Computed values

Formula & Space group & System & Method & Result \\
\hline
Al$_{2}$YLaO$_{6}$ & R32 & (0001) in-plane biaxial strain of +2.4%, no out-of-plane cell relaxation & PBEsol & average nearest-neighbor distance ⟨d$_{NN}$⟩ 2.017 Å; minimum first-shell coordination distance d$_{min}$ of Al 1.921 Å; maximum first-shell bond length around aluminum 1.948 Å \\
SnCdTeSe & Cm & on the lattice of SnGeTeSe & PBE & average nearest-neighbor distance ⟨d$_{NN}$⟩ 2.887 Å; mean Cd-site bond distance (CN = 3) 2.853 Å \\
GaAl$_{2}$In$_{2}$P$_{5}$ & C2 & in the In$_{2}$Al$_{2}$GaAs$_{5}$ lattice & PBEsol & average nearest-neighbor distance ⟨d$_{NN}$⟩ 2.487 Å; mean P-site bond distance (CN = 4) 2.528 Å \\
Al$_{2}$Mo & I4$_{1}$/amd & (001) in-plane biaxial strain of +2%, no out-of-plane cell relaxation & PBE & average nearest-neighbor distance ⟨d$_{NN}$⟩ 2.665 Å; minimum first-shell coordination distance d$_{min}$ of Mo 2.663 Å; maximum first-shell bond length around molybdenum 3.135 Å \\
MnHfGe & P$\bar{6}$2m & +1.5% [0001] uniaxial strain, lateral dimensions fixed & PBEsol & average nearest-neighbor distance ⟨d$_{NN}$⟩ 2.571 Å; minimum first-shell coordination distance d$_{min}$ of Mn 2.468 Å; maximum first-shell bond length around manganese 3.044 Å \\
GeBi$_{4}$Te$_{7}$ & P$\bar{3}$m1 & [11$\bar{2}$0], [1$\bar{1}$00] shear strain component = +4.5% & rev-vdW-DF2 & average nearest-neighbor distance ⟨d$_{NN}$⟩ 3.058 Å; minimum first-shell coordination distance d$_{min}$ of Ge 2.990 Å; maximum first-shell bond length around germanium 3.058 Å \\
Nb$_{4}$TaC$_{5}$ & R$\bar{3}$m & [11$\bar{2}$0], [0001] shear strain component = +1.5% & PBE & average nearest-neighbor distance ⟨d$_{NN}$⟩ 2.224 Å; minimum first-shell coordination distance d$_{min}$ of C 2.219 Å; maximum first-shell bond length around carbon 2.269 Å \\
VTaO$_{5}$ & Pm & in the TaNbO$_{5}$ lattice & PBEsol & average nearest-neighbor distance ⟨d$_{NN}$⟩ 1.862 Å; mean V-site bond distance (CN = 6) 1.979 Å \\
monoclinic caesium hydrogen sulphate & - & -1.5% biaxial strain in the (100) plane, other dimensions held & PBE & average nearest-neighbor distance ⟨d$_{NN}$⟩ 1.579 Å; minimum first-shell coordination distance d$_{min}$ of O 1.033 Å; maximum first-shell bond length around oxygen 1.534 Å \\
Ni$_{4}$Co$_{3}$Si$_{4}$ & P3m1 & in the Co$_{3}$Ni$_{4}$Ge$_{4}$ lattice & PBEsol & average nearest-neighbor distance ⟨d$_{NN}$⟩ 2.332 Å; avg. 1NN shell distance (Si site) 2.486 Å \\
NbSSe & - & two-dimensional crystal & PBE & average nearest-neighbor distance ⟨d$_{NN}$⟩ 2.524 Å; height difference Δz between the highest and lowest atoms 3.233 Å; unit-cell parameter a 3.410 Å; mean Nb-site bond distance (CN = 6) 2.549 Å \\
ZrVS$_{2}$Se$_{2}$ & - & two-dimensional crystal & PBEsol & average nearest-neighbor distance ⟨d$_{NN}$⟩ 2.444 Å; height difference Δz between the highest and lowest atoms 3.114 Å; unit-cell parameter a 3.466 Å; cell parameter along the b axis 6.011 Å; mean Zr-site bond distance (CN = 6) 2.583 Å \\
PbCdSeTe & R3m & on the lattice of PbHgSeTe & PBEsol & average nearest-neighbor distance ⟨d$_{NN}$⟩ 2.950 Å; mean Cd-site bond distance (CN = 6) 2.937 Å \\
Pd$_{2}$CaSi$_{2}$ & I4/mmm & in the EuPd$_{2}$Si$_{2}$ lattice & PBEsol & average nearest-neighbor distance ⟨d$_{NN}$⟩ 2.576 Å; mean Ca-site bond distance (CN = 16) 3.211 Å \\
Cr4AlPbC2 & P-6m2 & on the lattice of Cr4AlGeC2 & PBEsol & average nearest-neighbor distance ⟨d$_{NN}$⟩ 2.105 Å; mean Pb-site bond distance (CN = 12) 2.801 Å \\
Ni4B3 & C2/c & +2% biaxial strain in the (100) plane, other dimensions held & PBE & average nearest-neighbor distance ⟨d$_{NN}$⟩ 2.013 Å; minimum first-shell coordination distance d$_{min}$ of B 1.881 Å; maximum first-shell bond length around boron 2.145 Å \\